GaAlAs2 [P3m1, #156], -0.8% biaxial strain in the (0001) plane by PBE+D3(BJ) → energy relative to the unstrained cell 1.608 meV/atom, mean in-plane stress, positive in tension -1.353 GPa
EuSrVO4 [I4mm, #107], -1% uniaxial strain along [100] by DFT-PBEsol → largest spin moment on one atom 6.417 μB, energy relative to the unstrained cell 1.080 meV/atom, uniaxial stress, positive in tension -2.566 GPa
NaCuMgTe2 [P-4m2] by PET-OMat-S (machine-learned potential) → elastic constant C11 62.07 GPa, elastic constant C12 17.87 GPa, elastic constant C13 24.57 GPa, elastic constant C33 61.95 GPa, elastic constant C44 -16.67 GPa
rock-salt RbF [Fm-3m] by DFT (LDA) → hole mass (harmonic mean over directions) 2.148 m_e
zinc-blende CrSb [F-43m] by DFT-PBEsol → net moment 1.50 μB per atom
Ti3V2N5 [Immm] by PET-MAD-S 1.6 (machine-learned potential) → energy of formation -1.68 eV per atom
RuNiAl4 [R-3m, #166] by DFT-PBEsol → calculated band gap 0.00 eV
AlIn5N6 [Cm, #8] by DFT-PBE → lowest optical phonon at the zone centre (negative if imaginary) 86.57 cm⁻¹
K2TaNbO6 [Amm2, #38] by MACE-MPA-0 (machine-learned potential) → energy of formation -2.71 eV per atom
alpha-cristobalite SiO2 [P4_12_12, #92], at 3 GPa by DFT-PBEsol → hole mass (harmonic mean over directions) 1.957 m_e
layered LiCoO2 [R-3m], +0.5% uniaxial strain along [0001] by PET-OMAD-S (machine-learned potential) → lowest optical phonon at the zone centre (negative if imaginary) 241.0 cm⁻¹
Li2TaNbO6 [C2, #5], +3.6% uniaxial strain along [010], other dimensions held by DFT-PBEsol → mean distance to the nearest neighbour 1.973 Å, shortest distance from Li to its first shell of neighbours 2.024 Å, longest distance from Li to its first shell of neighbours 2.119 Å
AlB2N2P [Cm, #8], +0.5% biaxial strain in the (001) plane by r2SCAN+D3(BJ) → longest distance from P to its first shell of neighbours 2.034 Å, strain normal to the (001) plane -0.203 %
CdZnAs4 [F222, #22] by PET-OMat-S (machine-learned potential) → energy of formation -0.06 eV per atom
MgY2O4 [I4/mmm, #139] by DFT-HSE06 → calculated smallest direct gap 4.721 eV
Sn4SeS3 [Pm-3m, #221], on the lattice of Pb4SeS3 by DFT-PBEsol → lowest optical phonon at the zone centre (negative if imaginary) -93.40 cm⁻¹
Ga2PSb [P-4m2, #115] by DFT-PBE (remark: doubtful) → elastic constant C44 42.05 GPa, Poisson's ratio (Hill average) 0.250, Vickers hardness (empirical estimate) 5.027 GPa, longitudinal speed of sound in a polycrystal 4.554 km/s, transverse speed of sound in a polycrystal 2.628 km/s, elastic Debye temperature 296.4 K
Zn6SnO8 [Fm-3m, #225] by PBE+U → calculated smallest direct gap 1.081 eV
NaLaVO4 [I4mm, #107], spins ferromagnetic by DFT-PBE → net moment 0.11 μB per atom
TaSiC2 [P3m1], -1.5% biaxial strain in the (0001) plane by DFT-PBE → density of states within about 0.2 eV of the Fermi level 0.237 states/eV per atom
AlInO3 [R-3c, #167], +2% biaxial strain in the (0001) plane by DFT-PBE → strain normal to the (0001) plane -1.124 %
HfVSe4 [Pc, #7] by DFT-PBEsol → volume 21.5 Å³ per atom
AlGa [P4/mmm], at 8 GPa by DFT-r2SCAN → volume 15.1 Å³ per atom
W2MoO9 [P-3m1], -0.8% uniaxial strain along [0001] by DFT-PBEsol → lattice constant a 5.394 Å, lattice constant c 6.532 Å, density 6.132 g/cm³, mean distance to the nearest neighbour 1.897 Å, shortest distance from W to its first shell of neighbours 1.903 Å, longest distance from W to its first shell of neighbours 1.903 Å
Gd3Fe2Pt5Sb4 [C2/m] by PBE+U → largest spin moment on one atom 6.910 μB
Cs3BrI2 [P4/mmm, #123] by MACE-MPA-0 (machine-learned potential) → elastic constant C44 3.32 GPa
NbMo2ReS8 [P-6m2, #187], -1.5% biaxial strain in the (0001) plane by PBE+D3(BJ) → lattice constant a 3.153 Å, lattice constant c 23.83 Å, density 5.886 g/cm³, mean distance to the nearest neighbour 2.406 Å, shortest distance from Mo to its first shell of neighbours 2.398 Å, longest distance from Mo to its first shell of neighbours 2.403 Å
W2MoS3Se3, 2D form, +1.2% uniaxial strain in its plane, at right angles to a shortest lattice vector by DFT-r2SCAN (remark: doubtful) → ionization potential 5.57 eV
1T-SnSe2 [P-3m1], -2.25% uniaxial strain along [0001], other dimensions held by PBE+D3(BJ) → energy relative to the unstrained cell 1.459 meV/atom, uniaxial stress, positive in tension -0.810 GPa
NaLiClBr [R3m, #160], -1.5% uniaxial strain along [0001] by MS2 → calculated band gap 5.32 eV
CoSbO3 [P4mm, #99], +1.6% biaxial strain in the (001) plane by DFT (LDA) → net moment 0.00 μB per atom
WMoS3Se [P3m1, #156], +1.6% biaxial strain in the (0001) plane by PBE+D3(BJ) → strain normal to the (0001) plane -0.537 %